Relaxed structures from a DFT study of an O dangling bond (backed by one Al) near the interface of amorphous Al2O3 on monolayer WSe2

They can include metastable forms and reference structures, such as a clean host or a free molecule. Learned potentials proposed many of the starting structures, and made any amorphous part.

A reaction's end (Al64H8O100Se32W16), relaxed in r2SCAN+rVV10:
220
Lattice="13.1978 0 0 0 11.4296 0 0 0 19.3007" pbc="T T T"
Se 5.454 9.357 1.55
Se 0.512 0.774 1.592
Se 3.801 0.783 1.571
Se 7.111 0.795 1.584
Se 10.409 0.801 1.607
Se 2.146 3.63 1.583
Se 5.456 3.629 1.587
Se 8.743 3.651 1.625
Se 12.038 3.664 1.639
Se 0.483 6.485 1.587
Se 3.8 6.472 1.551
Se 7.109 6.484 1.573
Se 10.394 6.512 1.63
Se 2.145 9.348 1.558
Se 8.759 9.364 1.572
Se 12.047 9.364 1.577
W 2.154 5.539 3.238
W 5.449 5.543 3.24
W 0.498 8.396 3.235
W 3.806 8.38 3.206
W 7.097 8.4 3.222
W 2.163 11.251 3.24
W 5.453 11.258 3.235
W 0.509 2.687 3.264
W 3.798 2.684 3.251
W 7.1 2.687 3.272
W 10.397 2.703 3.285
W 8.74 5.553 3.28
W 12.048 5.555 3.289
W 10.401 8.422 3.258
W 8.748 11.26 3.254
W 12.067 11.259 3.258
Se 0.528 0.778 4.906
Se 3.808 0.775 4.913
Se 7.093 0.772 4.922
Se 10.406 0.778 4.925
Se 2.158 3.646 4.925
Se 5.441 3.644 4.924
Se 0.515 6.497 4.918
Se 3.8 6.492 4.896
Se 7.081 6.514 4.915
Se 10.395 6.526 4.936
Se 2.172 9.323 4.878
Se 5.435 9.341 4.88
Se 8.73 9.345 4.898
Se 12.063 9.358 4.919
Se 8.739 3.646 4.953
Se 12.06 3.643 4.952
H 1.498 8.109 7.114
H 1.769 11.19 7.132
H 9.585 6.266 7.43
O 12.384 0.62 7.679
H 7.489 8.538 7.711
O 7.005 9.38 7.781
O 9.748 10.289 7.754
O 1.53 10.553 7.818
O 1.445 2.232 7.907
O 9.498 5.456 7.939
Al 10.666 0.423 8.032
O 1.388 7.677 7.974
O 6.914 6.151 8.145
O 4.271 7.529 8.103
O 9.139 1.154 8.22
O 6.662 0.482 8.327
O 7.105 3.413 8.309
O 12.077 6.04 8.332
O 12.191 9.002 8.332
O 4.322 1.952 8.394
O 11.705 3.267 8.352
Al 8.073 10.902 8.364
Al 13.014 2.197 8.453
O 4.431 4.755 8.522
Al 5.364 8.957 8.484
O 4.264 10.324 8.604
Al 13.046 10.6 8.598
Al 5.41 3.315 8.689
Al 12.926 7.422 8.703
Al 10.966 4.772 8.824
Al 7.984 4.978 8.811
Al 5.405 6.327 8.888
Al 5.092 0.434 8.985
Al 2.779 7.355 9.028
Al 10.616 9.46 9.038
Al 2.65 2.03 9.075
Al 8.287 2.351 9.099
Al 2.494 10.301 9.376
O 9.348 3.716 9.528
O 11.395 11.045 9.639
O 2.336 5.871 9.835
O 5.973 8.042 9.827
O 9.805 8.217 9.871
O 2.741 0.5 10.022
O 0.769 10.108 10.033
O 8.399 10.489 10.103
O 0 1.739 10.223
Al 3.629 4.636 10.179
O 2.935 8.688 10.213
O 2.511 3.205 10.427
O 5.324 3.391 10.519
O 0.16 7.439 10.459
O 7.771 1.755 10.646
O 10.682 5.509 10.644
O 4.947 5.933 10.645
O 5.13 0.634 10.73
O 7.634 5.032 10.664
Al 11.991 0.727 11.142
Al 1.043 5.986 11.11
Al 8.568 8.966 11.116
Al 9.271 4.438 11.226
O 0.104 4.456 11.246
Al 10.737 7.259 11.266
Al 8.59 0.29 11.44
Al 0.024 9.214 11.378
Al 6.172 1.823 11.535
Al 0.945 2.795 11.513
Al 5.79 7.677 11.504
Al 6.05 4.758 11.579
Al 3.551 0.618 11.67
O 10.273 0.928 11.654
O 11.495 8.862 11.693
O 9.127 7.46 11.976
Al 3.033 8.672 12.004
O 6.945 8.933 12.034
O 10.471 3.475 12.156
Al 11.77 4.718 12.157
O 12.664 10.834 12.251
O 3.643 10.365 12.406
O 1.901 1.019 12.547
O 2.068 6.218 12.47
O 9.113 10.096 12.491
O 7.092 0.435 12.552
O 12.585 1.847 12.64
O 6.632 3.291 12.637
O 6.485 6.366 12.641
O 11.732 6.477 12.629
O 4.425 7.802 12.642
O 1.35 8.87 12.551
O 4.342 1.899 12.801
O 4.56 4.778 13.023
O 1.834 3.471 13.076
O 8.79 5.113 13.136
Al 10.884 10.017 13.057
Al 10.634 1.921 13.22
Al 8.148 6.753 13.162
Al 0.35 0.52 13.493
Al 7.434 9.672 13.608
Al 2.672 5.127 13.715
O 8.766 2.208 13.797
O 12.278 4.282 13.804
Al 5.051 6.477 13.808
Al 2.767 1.971 13.91
Al 5.225 3.22 13.912
Al 7.969 3.767 13.854
O 10.856 0.089 14.05
Al 7.531 1.012 14.134
Al 4.006 10.392 14.134
Al 11.878 7.088 14.254
Al 1.237 8.989 14.291
Al 0.537 3.566 14.406
O 7.963 8.046 14.361
O 11.035 8.7 14.358
O 5.64 9.974 14.624
O 0.542 10.558 14.71
O 3.625 6.205 14.839
O 2.937 9.117 14.848
O 7.984 10.903 14.803
O 3.394 0.473 14.867
O 6.179 1.828 14.935
O 0.992 1.874 14.876
O 6.61 4.327 14.852
O 0.273 7.655 14.94
O 11.029 2.328 14.977
O 3.707 3.223 14.962
O 1.45 4.952 15.039
Al 11.28 4.066 15.29
O 11.145 5.965 15.42
O 5.911 6.973 15.465
Al 10.705 0.655 15.737
O 9.512 4.198 15.965
Al 7.623 7.663 16.096
Al 10.634 8.963 16.101
O 12.857 3.647 16.217
Al 4.458 6.448 16.353
Al 5.831 10.172 16.403
O 9.064 1.221 16.485
O 9.493 7.719 16.545
O 9.982 10.481 16.52
Al 0.268 10.597 16.544
Al 3.272 0.541 16.64
O 12.29 0.521 16.559
Al 6.698 4.723 16.551
Al 9.722 5.956 16.584
Al 8.303 10.939 16.558
Al 6.136 1.793 16.711
Al 3.699 3.53 16.723
Al 0.935 4.849 16.721
Al 3.09 8.981 16.667
Al 0.288 1.865 16.762
Al 0.228 7.828 16.762
O 7.248 9.241 16.832
O 7.862 5.993 16.869
O 12.21 9.094 16.879
Al 9.04 2.851 17.044
O 4.944 4.823 16.996
O 1.401 9.166 17.006
O 4.135 10.405 16.967
O 6.66 0.181 17.084
O 1.576 0.482 17.065
O 4.387 1.903 17.166
O 7.231 3.129 17.258
O 2.158 3.808 17.399
O 3.793 7.616 17.368
O 0.275 6.27 17.462
H 11.683 5.754 18.004
O 10.732 5.5 18.061
O 10.252 3.087 18.296
H 10.633 4.463 18.278
O 13 2.257 18.418
H 11.106 2.609 18.39
H 0.386 2.87 18.874

A reaction's end (Al64H8O100Se32W16), relaxed in r2SCAN+rVV10:
220
Lattice="13.1978 0 0 0 11.4296 0 0 0 19.3007" pbc="T T T"
Se 0.454 0.851 1.546
Se 3.749 0.861 1.525
Se 7.062 0.873 1.542
Se 2.092 3.712 1.531
Se 5.406 3.709 1.542
Se 0.426 6.564 1.533
Se 3.748 6.553 1.504
Se 7.057 6.563 1.529
Se 2.093 9.427 1.51
Se 5.404 9.437 1.505
Se 8.706 9.444 1.531
Se 11.99 9.444 1.533
Se 10.356 0.875 1.569
Se 8.693 3.73 1.581
Se 11.977 3.737 1.583
Se 10.34 6.588 1.571
W 0.453 2.766 3.213
W 3.745 2.764 3.202
W 7.047 2.767 3.228
W 10.344 2.777 3.243
W 2.099 5.62 3.187
W 5.396 5.622 3.196
W 8.69 5.633 3.235
W 11.991 5.633 3.235
W 0.444 8.475 3.186
W 3.755 8.462 3.16
W 7.043 8.478 3.18
W 10.348 8.494 3.214
W 2.11 11.33 3.192
W 5.402 11.337 3.191
W 8.697 11.338 3.217
W 12.013 11.336 3.218
Se 3.744 6.573 4.848
Se 2.118 9.402 4.829
Se 5.383 9.422 4.838
Se 0.478 0.859 4.86
Se 3.754 0.855 4.864
Se 7.038 0.853 4.88
Se 10.356 0.853 4.892
Se 2.103 3.725 4.873
Se 5.386 3.723 4.878
Se 8.685 3.725 4.909
Se 12.008 3.723 4.902
Se 0.46 6.577 4.865
Se 7.027 6.592 4.872
Se 10.343 6.6 4.893
Se 8.677 9.421 4.856
Se 12.011 9.433 4.874
H 1.492 7.92 7.067
H 1.798 11.156 7.116
H 9.593 6.202 7.404
O 12.382 0.585 7.662
H 7.476 8.507 7.72
O 9.736 10.265 7.736
O 7.002 9.354 7.796
O 1.549 10.536 7.813
O 1.445 2.163 7.918
Al 10.656 0.4 7.977
O 9.504 5.416 7.951
O 1.385 7.639 7.987
O 4.278 7.513 8.118
O 9.149 1.139 8.238
O 6.928 6.148 8.166
O 6.673 0.464 8.31
O 11.708 3.243 8.346
O 7.12 3.4 8.345
O 12.186 8.971 8.311
O 4.342 1.936 8.408
Al 13.008 2.165 8.434
O 12.077 6.006 8.382
Al 8.073 10.881 8.374
O 4.444 4.745 8.544
Al 5.363 8.943 8.507
O 4.27 10.318 8.619
Al 13.058 10.556 8.551
Al 5.424 3.304 8.724
Al 12.923 7.396 8.718
Al 7.991 4.97 8.839
Al 10.958 4.737 8.858
Al 5.418 6.315 8.912
Al 5.12 0.42 8.995
Al 2.785 7.342 9.038
Al 10.61 9.436 9.013
Al 2.672 2.002 9.071
Al 8.309 2.34 9.129
Al 2.499 10.298 9.379
O 9.371 3.699 9.573
O 11.384 11.016 9.612
O 2.355 5.875 9.883
O 5.964 8.033 9.856
O 9.829 8.22 9.907
O 0.754 10.11 10.019
O 2.75 0.488 10.058
O 8.408 10.482 10.115
O 13.153 1.742 10.239
Al 3.652 4.625 10.207
O 2.924 8.685 10.214
O 2.487 3.209 10.375
O 5.315 3.38 10.55
O 0.161 7.453 10.473
O 5.173 0.608 10.736
O 7.787 1.735 10.67
O 7.641 5.024 10.679
O 10.666 5.511 10.689
O 4.971 5.916 10.669
Al 11.966 0.649 11.049
Al 1.044 6.003 11.136
Al 8.567 8.973 11.149
Al 9.258 4.419 11.286
O 0.088 4.479 11.261
Al 10.738 7.284 11.292
Al 0.934 2.842 11.42
Al 0.038 9.227 11.39
Al 8.608 0.284 11.465
Al 5.789 7.633 11.53
Al 6.19 1.801 11.596
Al 6.078 4.726 11.622
Al 3.609 0.554 11.691
O 10.327 0.937 11.676
O 11.516 8.902 11.753
O 9.132 7.477 12.018
Al 3.056 8.664 12.002
O 6.938 8.915 12.055
O 10.515 3.463 12.185
Al 11.75 4.766 12.174
O 12.7 10.917 12.233
O 3.739 10.3 12.406
O 2.029 6.15 12.527
O 9.129 10.116 12.495
O 7.123 0.424 12.593
O 11.742 6.523 12.631
O 1.371 8.865 12.551
O 2.019 0.839 12.673
O 6.679 3.28 12.675
O 6.476 6.338 12.675
O 4.401 7.742 12.653
O 4.418 1.842 12.805
O 12.833 2.016 12.783
O 1.911 3.352 12.971
O 4.556 4.738 13.035
O 8.797 5.097 13.125
Al 10.86 10.039 13.11
Al 8.141 6.735 13.181
Al 10.625 1.931 13.265
Al 0.43 0.472 13.506
Al 7.374 9.642 13.646
Al 2.621 5.007 13.728
O 8.821 2.198 13.783
Al 4.991 6.412 13.824
Al 2.861 1.905 13.909
Al 5.298 3.208 13.927
O 12.249 4.372 13.851
O 10.894 0.146 14.07
Al 0.43 3.315 14.062
Al 8.103 3.799 14.065
Al 4.024 10.339 14.148
Al 7.604 0.996 14.175
Al 11.802 7.127 14.263
Al 1.249 8.918 14.302
O 7.915 8.014 14.384
O 11 8.753 14.416
O 5.658 9.934 14.643
O 0.552 10.494 14.71
O 8.007 10.847 14.811
O 3.455 0.423 14.91
O 3.74 3.169 14.938
O 6.587 4.312 14.886
O 1.325 4.653 14.948
O 3.53 6.108 14.866
O 0.231 7.607 14.935
O 2.956 9.064 14.856
O 6.229 1.803 14.955
O 0.989 1.859 14.983
O 11.143 2.388 15.02
Al 11.158 4.181 15.243
O 10.885 6.04 15.317
O 5.829 6.916 15.467
Al 10.777 0.688 15.784
O 9.303 4.13 15.763
Al 7.564 7.651 16.115
Al 10.616 8.956 16.183
O 9.026 1.226 16.341
Al 4.379 6.395 16.366
Al 5.848 10.153 16.427
Al 0.271 10.503 16.543
O 12.38 0.476 16.57
O 12.393 4.245 16.595
Al 6.61 4.711 16.586
Al 0.911 4.791 16.629
O 9.412 7.77 16.612
O 10.028 10.517 16.591
Al 8.328 10.93 16.556
Al 3.334 0.46 16.675
Al 6.133 1.767 16.723
Al 3.62 3.424 16.689
Al 9.627 6.006 16.655
Al 3.112 8.932 16.686
Al 0.538 1.722 16.84
Al 0.292 7.761 16.773
O 7.776 5.988 16.883
O 12.225 8.999 16.915
O 7.237 9.221 16.863
Al 8.963 2.83 16.993
O 4.825 4.755 17.014
O 1.421 9.131 16.98
O 4.17 10.342 17.001
O 6.68 0.164 17.1
O 1.659 0.341 17.133
O 4.385 1.854 17.181
O 1.951 3.435 17.199
O 7.173 3.121 17.285
H 11.873 4.708 17.33
O 0.833 6.301 17.421
O 3.843 7.6 17.407
O 10.596 5.469 18.001
O 12.933 2.271 18.3
H 10.991 2.587 18.289
O 10.065 2.902 18.308
H 10.334 4.639 18.444
H 0.197 2.965 18.776

A reaction's end (Al64H8O100Se32W16), relaxed in r2SCAN+rVV10:
220
Lattice="13.1978 0 0 0 11.4296 0 0 0 19.3007" pbc="T T T"
Se 3.809 6.523 1.547
Se 5.463 9.41 1.545
Se 0.523 0.824 1.594
Se 3.809 0.835 1.569
Se 7.121 0.847 1.579
Se 10.42 0.852 1.605
Se 2.155 3.682 1.58
Se 5.464 3.681 1.583
Se 8.754 3.704 1.621
Se 12.048 3.715 1.635
Se 0.493 6.537 1.584
Se 7.118 6.536 1.569
Se 10.404 6.565 1.625
Se 2.154 9.401 1.556
Se 8.769 9.417 1.568
Se 12.056 9.417 1.576
W 3.807 2.736 3.248
W 2.164 5.59 3.235
W 5.459 5.595 3.236
W 0.507 8.449 3.233
W 3.816 8.433 3.202
W 7.106 8.452 3.217
W 2.174 11.302 3.24
W 5.463 11.311 3.23
W 0.518 2.739 3.263
W 7.109 2.74 3.267
W 10.406 2.753 3.282
W 8.75 5.606 3.276
W 12.056 5.607 3.285
W 10.411 8.474 3.256
W 8.758 11.313 3.25
W 12.076 11.31 3.257
Se 0.537 0.829 4.907
Se 3.819 0.827 4.91
Se 7.103 0.825 4.917
Se 10.414 0.828 4.923
Se 2.168 3.697 4.924
Se 5.451 3.696 4.92
Se 8.747 3.698 4.949
Se 12.068 3.696 4.95
Se 0.524 6.549 4.913
Se 3.809 6.544 4.892
Se 7.09 6.567 4.911
Se 10.403 6.577 4.934
Se 2.183 9.374 4.876
Se 5.445 9.394 4.875
Se 8.737 9.398 4.893
Se 12.072 9.41 4.918
H 1.5 8.063 7.103
H 1.765 11.188 7.138
H 9.587 6.251 7.426
O 12.382 0.605 7.68
H 7.488 8.52 7.713
O 7.005 9.363 7.78
O 9.748 10.276 7.755
O 1.528 10.546 7.82
O 1.444 2.22 7.907
O 9.499 5.441 7.936
Al 10.665 0.411 8.036
O 1.389 7.666 7.979
O 6.913 6.136 8.143
O 4.271 7.514 8.106
O 9.137 1.14 8.222
O 6.659 0.464 8.324
O 7.104 3.398 8.309
O 12.078 6.025 8.332
O 12.189 8.987 8.332
O 4.321 1.937 8.395
O 11.703 3.251 8.351
Al 8.072 10.887 8.364
Al 13.013 2.183 8.454
O 4.43 4.741 8.523
Al 5.364 8.943 8.486
O 4.263 10.308 8.606
Al 13.045 10.585 8.597
Al 5.409 3.301 8.689
Al 12.925 7.408 8.704
Al 10.966 4.758 8.823
Al 7.983 4.964 8.809
Al 5.405 6.312 8.888
Al 5.091 0.419 8.985
Al 2.78 7.341 9.032
Al 10.615 9.445 9.038
Al 2.649 2.016 9.077
Al 8.285 2.337 9.1
Al 2.492 10.286 9.376
O 9.347 3.703 9.527
O 11.394 11.03 9.641
O 2.336 5.856 9.838
O 5.976 8.027 9.828
O 9.803 8.203 9.871
O 2.739 0.486 10.023
O 0.767 10.092 10.034
O 8.396 10.475 10.104
O 13.196 1.725 10.224
Al 3.63 4.62 10.181
O 2.935 8.675 10.216
O 2.51 3.191 10.428
O 5.321 3.378 10.52
O 0.159 7.424 10.46
O 7.768 1.741 10.646
O 10.68 5.495 10.644
O 4.947 5.92 10.645
O 5.128 0.62 10.73
O 7.633 5.018 10.663
Al 11.989 0.713 11.143
Al 1.042 5.971 11.111
Al 8.565 8.952 11.116
O 0.103 4.442 11.247
Al 9.269 4.425 11.226
Al 10.734 7.245 11.267
Al 8.587 0.276 11.44
Al 0.022 9.199 11.379
Al 6.17 1.808 11.536
Al 0.944 2.78 11.513
Al 5.788 7.661 11.504
Al 6.049 4.744 11.579
Al 3.549 0.603 11.67
O 10.27 0.914 11.654
O 11.494 8.847 11.694
O 9.124 7.445 11.976
Al 3.031 8.658 12.006
O 6.942 8.918 12.035
O 10.469 3.461 12.156
Al 11.768 4.704 12.158
O 12.662 10.82 12.251
O 3.641 10.351 12.408
O 1.898 1.006 12.547
O 2.064 6.204 12.473
O 9.111 10.081 12.491
O 7.089 0.42 12.553
O 12.581 1.832 12.64
O 6.63 3.277 12.638
O 6.483 6.351 12.642
O 11.729 6.463 12.631
O 4.423 7.788 12.643
O 1.348 8.856 12.552
O 4.34 1.884 12.802
O 4.557 4.763 13.023
O 1.831 3.457 13.077
O 8.787 5.098 13.137
Al 10.881 10.002 13.058
Al 10.632 1.906 13.22
Al 8.145 6.739 13.163
Al 0.347 0.506 13.494
Al 7.431 9.657 13.609
Al 2.67 5.112 13.716
O 8.763 2.193 13.797
O 12.275 4.269 13.805
Al 5.048 6.463 13.809
Al 2.764 1.956 13.911
Al 5.222 3.206 13.912
Al 7.967 3.753 13.855
O 10.853 0.075 14.05
Al 7.528 0.998 14.134
Al 4.003 10.378 14.137
Al 11.875 7.073 14.256
Al 1.234 8.974 14.293
Al 0.534 3.551 14.406
O 7.96 8.032 14.362
O 11.032 8.685 14.359
O 5.637 9.96 14.626
O 0.539 10.544 14.711
O 3.622 6.191 14.839
O 2.934 9.103 14.849
O 7.981 10.888 14.804
O 3.389 0.459 14.868
O 6.176 1.813 14.935
O 0.988 1.859 14.876
O 6.607 4.312 14.853
O 0.27 7.64 14.942
O 11.026 2.313 14.978
O 3.704 3.209 14.962
O 1.447 4.937 15.04
Al 11.276 4.052 15.29
O 11.143 5.95 15.423
O 5.907 6.958 15.466
Al 10.701 0.64 15.737
O 9.507 4.183 15.964
Al 7.62 7.649 16.097
Al 10.631 8.948 16.102
O 12.854 3.634 16.217
Al 4.455 6.434 16.353
Al 5.827 10.158 16.405
O 9.06 1.207 16.486
O 9.489 7.704 16.545
O 9.979 10.466 16.521
Al 0.264 10.583 16.545
Al 3.268 0.527 16.643
O 12.286 0.506 16.558
Al 6.693 4.709 16.552
Al 9.717 5.941 16.587
Al 8.299 10.924 16.559
Al 6.133 1.778 16.712
Al 3.694 3.515 16.723
Al 0.931 4.835 16.721
Al 3.087 8.967 16.669
Al 0.282 1.851 16.763
Al 0.225 7.813 16.764
O 7.244 9.226 16.833
O 7.857 5.978 16.87
O 12.206 9.079 16.88
Al 9.036 2.836 17.044
O 4.939 4.809 16.997
O 1.398 9.153 17.008
O 4.131 10.392 16.968
O 6.656 0.166 17.086
O 1.57 0.47 17.069
O 4.383 1.889 17.166
O 7.227 3.115 17.258
O 2.151 3.787 17.398
O 3.79 7.602 17.369
O 0.276 6.256 17.464
H 11.67 5.738 18.014
O 10.719 5.484 18.067
O 10.249 3.074 18.296
H 10.621 4.442 18.281
O 12.976 2.245 18.416
H 11.108 2.6 18.386
H 0.348 2.868 18.873

A reaction's end (Al64H8O100Se32W16), relaxed in r2SCAN+rVV10:
220
Lattice="13.1978 0 0 0 11.4296 0 0 0 19.3007" pbc="T T T"
Se 3.848 6.526 1.545
Se 5.503 9.412 1.546
Se 0.556 0.824 1.602
Se 3.846 0.836 1.57
Se 7.163 0.849 1.583
Se 10.46 0.851 1.617
Se 2.189 3.682 1.58
Se 5.505 3.683 1.583
Se 8.798 3.709 1.621
Se 12.078 3.72 1.635
Se 0.526 6.539 1.584
Se 7.164 6.538 1.57
Se 10.447 6.577 1.631
Se 2.189 9.404 1.558
Se 8.812 9.418 1.578
Se 12.09 9.42 1.588
W 3.845 2.739 3.247
W 2.202 5.592 3.233
W 5.498 5.597 3.234
W 3.853 8.435 3.201
W 0.546 8.45 3.238
W 7.143 8.453 3.22
W 2.212 11.303 3.244
W 5.501 11.313 3.231
W 0.553 2.742 3.265
W 7.149 2.744 3.268
W 10.443 2.755 3.289
W 8.795 5.612 3.279
W 12.09 5.611 3.288
W 10.45 8.474 3.273
W 8.796 11.315 3.26
W 12.114 11.312 3.271
Se 0.578 0.835 4.913
Se 3.858 0.831 4.91
Se 7.138 0.83 4.92
Se 10.449 0.832 4.935
Se 2.206 3.7 4.922
Se 5.488 3.7 4.918
Se 0.564 6.548 4.913
Se 3.848 6.545 4.888
Se 7.128 6.569 4.911
Se 10.443 6.577 4.947
Se 2.224 9.374 4.878
Se 5.48 9.396 4.874
Se 8.769 9.399 4.901
Se 12.115 9.411 4.929
Se 8.785 3.702 4.952
Se 12.106 3.699 4.952
H 1.465 8.001 7.086
H 1.748 11.156 7.104
H 9.577 6.24 7.411
O 12.375 0.605 7.68
H 7.475 8.544 7.675
O 9.731 10.284 7.747
O 6.989 9.381 7.773
O 1.512 10.543 7.812
O 1.423 2.237 7.911
O 9.486 5.45 7.95
Al 10.652 0.421 8.011
O 1.361 7.66 7.986
O 6.895 6.134 8.139
O 4.25 7.518 8.094
O 9.125 1.144 8.224
O 6.649 0.484 8.33
O 7.088 3.402 8.311
O 12.071 6.008 8.349
O 12.171 8.984 8.331
O 4.303 1.943 8.391
O 11.675 3.239 8.357
Al 8.057 10.899 8.358
Al 12.995 2.183 8.454
O 4.406 4.746 8.514
Al 5.347 8.947 8.47
O 4.252 10.317 8.597
Al 13.03 10.58 8.588
Al 5.39 3.308 8.679
Al 12.899 7.404 8.713
Al 10.948 4.75 8.829
Al 7.967 4.967 8.807
Al 5.384 6.315 8.873
Al 5.077 0.427 8.981
Al 2.762 7.34 9.023
Al 10.598 9.456 9.026
Al 2.632 2.022 9.07
Al 8.266 2.337 9.099
Al 2.478 10.292 9.359
O 9.331 3.705 9.53
O 11.379 11.031 9.638
O 2.317 5.86 9.843
O 5.957 8.03 9.811
O 9.816 8.219 9.89
O 2.723 0.49 10.015
O 0.752 10.091 10.026
O 8.378 10.476 10.098
O 13.173 1.733 10.233
Al 3.614 4.621 10.175
O 2.92 8.682 10.198
O 2.485 3.196 10.424
O 5.294 3.385 10.511
O 0.122 7.42 10.476
O 7.756 1.742 10.649
O 4.929 5.927 10.634
O 5.115 0.624 10.728
O 7.616 5.016 10.665
O 10.669 5.497 10.666
Al 11.966 0.713 11.14
Al 1.019 5.968 11.109
Al 8.545 8.951 11.107
Al 9.253 4.423 11.224
O 0.067 4.446 11.281
Al 10.714 7.244 11.287
Al 8.572 0.272 11.439
Al 0.007 9.212 11.379
Al 6.163 1.799 11.54
Al 0.925 2.786 11.504
Al 5.767 7.654 11.485
Al 6.025 4.744 11.569
Al 3.532 0.612 11.661
O 10.252 0.908 11.664
O 11.497 8.825 11.754
O 9.089 7.438 11.962
Al 3.028 8.684 11.981
O 6.915 8.918 12.018
O 10.444 3.452 12.159
Al 11.73 4.696 12.195
O 12.65 10.83 12.244
O 3.637 10.362 12.4
O 1.88 1 12.543
O 2.022 6.192 12.482
O 1.349 8.871 12.535
O 9.096 10.07 12.482
O 7.086 0.424 12.564
O 6.604 3.279 12.629
O 6.452 6.345 12.631
O 4.396 7.787 12.621
O 12.553 1.841 12.66
O 11.654 6.444 12.703
O 4.318 1.883 12.799
O 4.528 4.758 13.014
O 1.8 3.446 13.068
O 8.771 5.1 13.148
Al 10.851 9.989 13.076
Al 10.607 1.902 13.229
Al 8.113 6.733 13.151
Al 0.331 0.511 13.49
Al 7.397 9.648 13.597
Al 2.641 5.097 13.709
O 8.751 2.206 13.785
Al 7.932 3.75 13.834
Al 5.007 6.464 13.79
Al 2.741 1.95 13.909
Al 5.2 3.197 13.906
O 12.198 4.266 13.869
O 10.828 0.055 14.063
Al 4 10.39 14.127
Al 7.546 0.987 14.157
Al 11.928 7.134 14.264
O 7.926 8.024 14.342
Al 1.253 9.007 14.271
Al 0.494 3.53 14.391
O 11.007 8.673 14.395
O 5.625 9.957 14.615
O 0.531 10.553 14.706
O 3.583 6.183 14.827
O 2.936 9.115 14.847
O 7.972 10.852 14.791
O 3.377 0.459 14.866
O 0.968 1.85 14.87
O 6.169 1.8 14.927
O 6.587 4.303 14.855
O 0.302 7.684 14.934
O 10.995 2.277 15.008
O 3.684 3.2 14.956
O 1.418 4.904 15.028
Al 11.266 3.971 15.383
O 5.859 6.972 15.426
O 11.383 5.995 15.648
Al 10.674 0.608 15.754
O 9.536 4.23 16.002
Al 7.568 7.625 16.065
Al 10.599 8.915 16.144
O 12.854 3.602 16.248
Al 4.428 6.427 16.335
O 8.987 1.189 16.384
H 12.02 6.045 16.426
Al 5.813 10.14 16.398
O 9.451 7.636 16.495
Al 0.258 10.594 16.54
Al 8.273 10.899 16.548
Al 3.263 0.523 16.641
O 12.27 0.495 16.565
Al 6.65 4.67 16.563
O 9.954 10.442 16.564
Al 6.133 1.756 16.703
Al 3.688 3.495 16.718
Al 0.952 4.801 16.718
Al 3.088 8.973 16.665
Al 0.274 1.837 16.786
Al 0.269 7.862 16.772
O 7.224 9.201 16.818
Al 9.568 5.902 16.864
O 7.731 5.985 16.918
O 12.201 9.071 16.875
Al 9.037 2.8 17.041
O 4.906 4.801 16.985
O 1.409 9.193 17.028
O 4.127 10.39 16.966
O 6.64 0.141 17.084
O 1.565 0.472 17.06
O 4.384 1.877 17.159
O 7.221 3.095 17.248
O 0.287 6.263 17.341
O 2.154 3.762 17.406
O 3.761 7.59 17.355
O 10.179 2.834 18.32
O 10.489 5.559 18.258
O 12.989 2.202 18.441
H 11.093 2.491 18.376
H 10.536 4.617 18.497
H 0.306 2.88 18.884
